Computed values

Al (R-3m)
functional: r²SCAN
calculated band gap: 0.0 eV
measured: Al (phase not stated): band gap = 0 eV (a metal, no gap)

Li2MgSnTe4 (I-4)
functional: HSE12
calculated band gap: 2.3 eV